{"compound": "bare rutile GeO2(110)", "system": "etch step SF4(g) → F (on 1 Ge) + SF3 (on 1 O) (SF4 breaking its S-F bond), 1.07 nm² cell", "method": "HSE06-D3(BJ)//r2SCAN+rVV10", "remark": "not checked against measurements; sensitive to the slab's thickness", "product energy relative to the separated reactants [eV]": -1.61}
{"compound": "the reaction Ru(cymene)(tmm)* + O* → Ru(tmm)* + cyclo[C(CH(CH3)2)CH(O)CHC(CH3)CHCH]* on Ru(0001) precovered with 7.5 O per nm²", "system": "1.59 nm² cell, cymene: p-cymene, tmm: trimethylenemethane", "method": "optB88-vdW//rev-vdW-DF2", "remark": "the same calculation in rev-vdW-DF2 missed its lab check on clean surfaces' barriers; the clean surface's value is doubtful; only an estimate, as no saddle converged; the clean surface's cell may differ in width; it binds differently on the clean surface", "transition-state destabilisation relative to the clean surface, both energies referenced to the gas (positive = less stable) [eV]": 1.07}
{"compound": "Co_4 cluster on α-cristobalite SiO2(101) with 4.9 single silanols per nm²", "system": "most stable flat-lying geometry", "method": "r2SCAN+rVV10", "remark": "may include a change of the surface itself; the flat form isn't level", "minimum Co-Co interatomic distance in the cluster [angstrom]": 2.29, "d_min(O_surf) [angstrom]": 2.10, "total Bader charge of the cluster [e]": 0.15, "net Hirshfeld spin moment of the cluster [μ_B]": 7.9, "cluster adhesion energy referenced to the unrelaxed gas-phase cluster in its supported shape (positive means bound) [eV]": 1.42}
{"compound": "monoclinic (P21/c) ZrO2 with Ca on 3.12% of the cation sites and W on 3.12% of the cation sites", "system": "stress-free, one quasi-random Zr30CaWO64 cell", "method": "r2SCAN+rVV10", "remark": "not checked against measurements", "B_VRH [GPa]": 161, "Hill shear modulus, G_H [GPa]": 91}
{"compound": "reaction Rh(CH2CHCHCH2)(Cp)* → Rh(Cp)* + CH2CHCHCH2* on Rh(111) precovered with 7.6 CO per nm²", "system": "simulation cell of 1.57 nm² in the surface plane", "method": "harmonic transition-state theory on optB88-vdW//rev-vdW-DF2", "remark": "the same calculation in rev-vdW-DF2 missed its lab check on clean surfaces' barriers; a lower path may have been missed; DFT didn't follow the whole path; may be too fast, as any rise to the separated fragments isn't counted", "log10 of the reactive uptake coefficient at 300 °C, excluding site blocking by the layer": 0.0}
{"compound": "added Nb atom in a-Ti47N33O20", "system": "optimized from starting points in the largest free-volume pockets, avg. over sites", "method": "RPBE on r2SCAN geometries", "remark": "not checked against measurements; a learned potential made the glass; the glass settled further at some sites", "solution energy with respect to elemental bulk Nb [eV]": 0.72}
{"compound": "Si/Ti-terminated TiSi(210) with one Si atom 0.7 Å below the surface replaced by Ga", "system": "axes labelled so that b < c < a", "method": "rev-vdW-DF2", "remark": "this method missed its lab check on pure metals", "substitutional impurity formation energy (μ_Ga set by gaseous GaH3 minus 3/2 H2, μ_Si by bulk solid Si) [eV]": -0.90, "impurity segregation energy, E(this site) − E(same site type 5.0 Å deep) [eV]": -0.01}
{"compound": "amorphous indium gallium zinc oxide with an atomic ratio of In:Ga:Zn = 3:1:2", "system": "O atom (bonded to 1 In, 1 Ga and 1 Zn; 3.88 Å from the defect) at interstitial H (charge -1; as H on metal; nearest metals In at 1.9 Å, In at 2.0 Å, Zn at 2.3 Å, Zn at 2.8 Å and In at 3.2 Å)", "method": "r2SCAN", "remark": "not checked against measurements; a learned potential made the glass; usually not the lowest form at this charge; without the cell's charged background, about 0.2 eV higher per unit of positive charge; with the core hole its sign may differ", "initial-state chemical shift of the O 1s binding energy from its mean in the defect-free film [eV]": -0.32, "initial-state chemical shift of the O 1s XPS binding energy from the same atom's defect-free value [eV]": -0.04}
{"compound": "[Zr(H3SiO4)2(H2O)6]²⁺(aq)", "system": "dodecahedral, singlet, ligand bound by 2 O, protonated at O ×6; ligand, in any protonation state: silicate", "method": "B3LYP-D4/C-PCM with 12 explicit outer waters", "avg. d(Zr–O_ligand) [angstrom]": 2.036, "average Zr–O_w bond distance [angstrom]": 2.314, "number of hydrogen bonds accepted from the solute by outer-shell water molecules": 15, "H-bond count with outer waters (solute as acceptor)": 3}
{"compound": "hexagonal BN", "space_group": "#186", "system": "WZ, (0001)[2-1-10] shear loading, other σ_ij = 0", "method": "r2SCAN", "B-N bond length (most elongated bond of this type) under a shear strain of 0% [angstrom]": 1.577, "B-N bond length (most elongated bond of this type) under a shear strain of 1.4% [angstrom]": 1.577, "B-N bond length (most elongated bond of this type) under a shear strain of 3.5% [angstrom]": 1.578, "B-N bond length (most elongated bond of this type) under a shear strain of 7% [angstrom]": 1.582, "B-N bond length (most elongated bond of this type) under a shear strain of 10.5% [angstrom]": 1.589, "B-N bond length (most elongated bond of this type) under a shear strain of 14% [angstrom]": 1.598}
{"compound": "amorphous In-Ga-Zn oxide (In:Ga:Zn = 5:1:6)", "system": "In atom (bonded to 6 O; 3.19 Å from the defect) at an O vacancy holding one H (charge -1; as H on metal; the missing O was bonded to 2 In and 1 Ga; nearest metals Ga at 1.6 Å, In at 1.7 Å, In at 2.4 Å, Zn at 3.3 Å and Zn at 3.7 Å)", "method": "HSE06 on r2SCAN geometries", "remark": "such values missed their lab check, which had only other elements; a learned potential made the glass; it may ionize in a larger cell; metals trap two of the electrons, and in HSE06 such forms are almost never as stable as charge +1", "¹¹⁵In C_Q [MHz]": -210}
{"compound": "In replacing Si near the amorphous SiO2/amorphous InGaZnO4 interface (structural model 2)", "system": "0.3 Å into the amorphous SiO2 from interface 1, at a site bonded to 4 O, Fermi level at the VBM of amorphous InGaZnO4, against tetragonal In and Si", "method": "HISS", "remark": "one site in one model; includes a wider rearrangement of the stack; not converged with the cell's size; a hybrid's energy for a metal is a doubtful reference; not checked against measurements", "E_f (q = +1) [eV]": 5.81}
{"compound": "V_S + H near the interface of amorphous Al2O3 on single-layer MoS2", "system": "d = 1.5 Å from interface 1 into ML MoS2", "method": "HSE06+D3(BJ)", "remark": "one site in one model; this method missed its lab check", "isotropic part of the 95Mo hyperfine tensor at the atom with the largest spin, charge state 0 [MHz]": 49.8}
{"compound": "amorphous-phase La2O3", "system": "reaction La-O + NH3 → La-NH2 + H-O of one molecule with one La-O bond, one typical site: 2.36 Å bond, attacked La with 6 O neighbors, leaving O with 4 La neighbors, angles to the bond 100°, 120° and 133°", "method": "rev-vdW-DF2 on r2SCAN+rVV10 geometries", "remark": "barely checked against measurements; a learned potential made the glass; other bonds change too; probably about 0.2 eV too low, to judge by coupled cluster on molecules; the search is unsure in glasses with a metal; includes the molecule's move from another atom, where it may react more easily; the attacked bond doesn't fully break; a higher saddle may lie on the way", "energy barrier relative to the most stable pre-reaction complex at the bond [eV]": 0.76}
{"compound": "ZnSe model cluster Zn(OH)(H2O)2-SeH at the first transition state of its zinc–selenium bond cleavage by H3PO4 in aqueous medium", "system": "3 further explicit waters, etchant at 1 mol/L, a path on which the metal first binds the new group; at this point: Zn-O forms", "method": "ωB97M-V/SMD//B3LYP-D4", "Wiberg bond index (WBI) for the Zn-Se bond to the departing group": 0.41, "q_IAO(central Zn) [e]": 1.46, "net atomic charge of the leaving Se from IAO population analysis [e]": -0.78, "WBI(Zn–O, forming)": 0.03}
{"compound": "beta-Si3N4", "space_group": "P63/m", "system": "B on Si's site next to Si on N's site, charge +1, spin 1/2, on the N site with 3 Si at a mean 1.73 Å, about C1 symmetry, nucleus: N with 1 B at 1.55 Å and 2 Si at 1.74 to 1.75 Å, 2.54 Å from the atom with the most spin", "method": "HSE06", "¹⁴N isotropic hyperfine coupling constant [MHz]": 22.0, "¹⁴N dipolar HFCC A_dip (A∥ = A_iso + 2A_dip) [MHz]": 6.32, "¹⁴N quadrupole coupling constant e²qQ/h [MHz]": -1.99, "EFG asymmetry (V_xx − V_yy)/V_zz": 0.47, "local spin population from Voronoi analysis [electrons]": 0.120, "l = 0 projected spin population in the atom's PAW sphere [electrons]": 0.008}
{"compound": "MoSi2", "space_group": "I4/mmm", "system": "Cr migration by the vacancy mechanism, on Mo's site, paired with a vacancy of Mo", "method": "r2SCAN", "QTAIM charge of Cr in the ground-state configuration [e]": 0.43, "magnetic moment of Cr in the lowest-energy state [μ_B]": 0, "defect relaxation volume in the ground state [Å3]": -7.8, "d_min(Cr-Si) in the lowest-energy configuration [angstrom]": 2.53, "d_min(Cr-Mo) in the lowest-energy configuration [angstrom]": 3.19}
{"compound": "amorphous indium-zinc oxide (1:2 In:Zn)", "system": "O atom (bonded to 4 Zn; 3.04 Å from the defect) at an O vacancy holding one H (charge -1; as H on metal; the missing O was bonded to 4 Zn; nearest metals Zn at 1.8 Å, Zn at 1.8 Å, Zn at 2.0 Å, Zn at 2.1 Å and Zn at 2.9 Å)", "method": "LAK on r2SCAN geometries", "remark": "such values missed their lab check; a learned potential made the glass; it may ionize in a larger cell; metals trap two of the electrons, and in HSE06 such forms are almost never as stable as charge +1", "¹⁷O quadrupole coupling constant (C_Q) [MHz]": -1.51}
{"compound": "a-InGaZnO4 with 6.9 surface OH sites per nm²", "system": "band of the rock of CH3 bonded to C (mixed with the C-C stretch of CH3 bonded to C; the lower in wavenumber of 2 such; one mode per cell) at the reacting site before the step O-SiH2(NEt2)* + H2O → O-SiH2(OH)* + HNEt2 (earlier: SiH2(NEt2)2 binds at O-H and loses NEt2 as HNEt2), lateral cell size 1.2 nm²", "method": "PBEsol", "remark": "not checked against measurements; one small patch, and a learned potential made the glass", "absolute IR intensity A per cell (E-field perpendicular to the surface) [km/mol]": 0.5}
{"compound": "amorphous gallium-zinc oxide (2:1 Ga:Zn)", "system": "O atom (bonded to 2 Ga and 2 Zn; 3.84 Å from the defect) at interstitial H (charge -1; as H on metal; nearest metals Ga at 1.6 Å, Zn at 2.5 Å, Zn at 3.0 Å, Zn at 3.1 Å and Zn at 3.2 Å)", "method": "r2SCAN", "remark": "such values missed their lab check; a learned potential made the glass; usually not the lowest form at this charge", "¹⁷O quadrupole coupling constant (C_Q) [MHz]": 4.13, "electric-field-gradient (EFG) asymmetry η": 0.33}
{"compound": "3C-SiC (F-43m) with In on 6.25% of the C sites (3.0×10²¹ cm⁻³)", "system": "periodic array of neutral dopants, at the undoped r2SCAN lattice, no spin-orbit coupling", "method": "LAK on r2SCAN geometries", "remark": "not checked against measurements; the conduction band edge is ill-defined", "shift upon doping of the lowest component of the split minority-spin CBM [eV]": -0.818, "minority-spin spectral weight of the lowest CBM sublevel [%]": 26, "doping-induced energy shift of the second-lowest CBM sublevel, minority spin [eV]": 0.329, "host CBM character of the second-lowest CBM-derived minority-spin level [%]": 63}
{"compound": "Al vacancy near the interface of SiO2 deposited on the polar faces of Al0.25Ga0.75N", "system": "3.1 Å from interface 1 toward the Al0.25Ga0.75N bulk, metal-polar (0001) Al0.25Ga0.75N/SiO2 boundary, bonds to 4 N", "method": "r2SCAN", "remark": "one site in one model; the defect moves or rebonds away from this site; a broken-symmetry spin state; the same calculation in HSE06 missed its lab check", "effective correlation energy U (negative for negative-U behavior), charge state +1 [eV]": 0.31}
{"compound": "the reaction cyclo[CH(O)CH2CH2CHCHCH2CH2CH]* + O* → cyclo[CCH(O)CH2CH2CHCHCH2CH2]* + OH* on Ir(100)", "method": "RPBE//rev-vdW-DF2", "remark": "not checked against measurements", "energy of reaction with all species adsorbed separately [eV]": -0.91}
{"compound": "bare AlN(10-10)", "system": "N atom (in C2H6N; bonded to 2 C, and to Al of the surface) of reacted HfCp(NMe2)3 (split into C9H17HfN2 (on Al and N) and C2H6N (on Al)), coverage 0.59 per nm²", "method": "PBEsol ΔSCF on r2SCAN+rVV10 geometries", "remark": "not checked against measurements; other products may be lower", "core-level N 1s binding-energy shift relative to N bonded to 2 C and Hf in gaseous HfCp(NMe2)3, a mean over 3 such atoms [eV]": -0.63}
{"compound": "perovskite BaZrO3 supercell of 8 formula units with 1 Zr replaced by Sc and 1 H added interstitially", "system": "unstressed, most stable arrangement identified, Pm space group, pseudo-cubic notation with a ≤ b ≤ c", "method": "PBEsol on r2SCAN+rVV10 geometries", "remark": "not checked against measurements", "average Born effective charge of Sc along the a axis [e]": 4.55, "site-averaged b-axis Born effective charge of scandium [e]": 3.95, "⟨Z*_cc⟩ of Sc [e]": 4.74, "average Born effective charge of O along the a axis [e]": -2.89, "site-averaged b-axis Born effective charge of oxygen [e]": -2.83, "⟨Z*_cc⟩ of O [e]": -2.89}
{"compound": "Sr and Ti co-doped wurtzite GaN (4.17% and 4.17% of cation sites, respectively)", "system": "zero stress, single Ga44Sr2Ti2N48 SQS, homogeneous polarization switching via the nonpolar h-BN-like phase", "method": "LDA", "remark": "the same calculation in r2SCAN+rVV10 missed its lab check; real films switch at far lower fields", "forward intrinsic coercive field (maximum-slope estimate from the switching path) [MV/cm]": 38.0, "E_c,int from the path's maximum slope, backward direction [MV/cm]": 38.3}
{"compound": "intermediate 2 of the aqueous Si(NH2)2(OH)-NHSiH3 + HF2⁻ reaction (silicon nitride cluster model, Si–N cleavage)", "system": "no further explicit waters, etchant at 1 mol/L, associative path; at this point: adduct", "method": "ωB97M-V/SMD//B3LYP-D4", "Wiberg bond index (WBI) for the Si-N bond to the departing group": 0.33, "q_IAO(central Si) [e]": 1.80, "net atomic charge of the leaving N from IAO population analysis [e]": -0.97, "WBI(Si–F, new bond)": 0.49}
{"compound": "La_Ta in the TiN(001)/a-Ta2O5/TiN(001) stack with 5.2 excess O per nm²", "system": "distance to the outermost electrode plane 2.9 Å, interface 1, neighbours: 1 N, 6 O, sheet density 8.6×10¹³ cm⁻²", "method": "LAK", "remark": "one site in one model; includes a wider rearrangement of the stack; another form of the defect shifts it differently; only its sign was checked against measurements", "shift in electron barrier height (positive if the EWF increases) [eV]": 0.04}
{"compound": "O-covered InP(110) at a coverage of 4.1 O atoms/nm², starting from the clean surface", "system": "reaction H2O(g) → O(surface) + H2(g), lateral cell area of 1.47 nm²", "method": "r2SCAN+rVV10", "remark": "this method missed its lab check on metals; a rebuilt layer, which a real surface needn't reach", "ΔE_r averaged over coverage from 0 to this value [eV]": -0.59}
{"compound": "the aqueous cleavage of the Zn-O bond of Zn(OH)(H2O)2-OZn(OH)(H2O)2 (a cluster model of an oxide of In, Ga, Zn or Sn, such as IGZO or ITO) by H3PO4", "system": "3 further explicit waters, etchant at 1 mol/L, a path on which the metal first binds the new group", "method": "ωB97M-V/C-PCM//B3LYP-D4", "remark": "this method missed its lab check; the metal has fewer neighbors than in many solids, so may react far more easily than its film; the metal may hold too few waters; ωB97M-V's barriers on metals are below measured ones; forms with a further bridge, which can be much lower, were left out", "Gibbs energy of activation at 25 °C taken as the largest increase from the reactants or any preceding minimum [kJ mol⁻¹]": 30.1, "log10(k_Eyring/s⁻¹) per bond at 25 °C with 1 mol/L etchant": 7.5}
{"compound": "amorphous In-Ga-Zn oxide (In:Ga:Zn = 3:1:1)", "system": "O atom (neighbours Ga at 1.84 Å (which has 4 O), In at 2.17 Å (6 O), In at 2.19 Å (6 O)), defect-free, quenched sample 8", "method": "LAK ΔSCF on r2SCAN geometries", "remark": "not checked against measurements; a learned potential made the glass", "O 1s XPS binding energy shift vs. the mean over O atoms in the defect-free film [eV]": 0.30}
{"compound": "perovskite SrTiO3 with 6 Ca for Sr and 6 Hf for Ti in 8 formula units", "system": "one quasi-random cell, stress-free, space group P1, pseudocubic axes a ≤ b ≤ c", "method": "PBEsol", "remark": "not checked against measurements; the perovskite cell's tilts and polarity may come from its cation order", "mean interoctahedral B–X–B bond angle [deg]": 149.9, "greatest deviation of any interaxial angle from 90° [deg]": 1.3}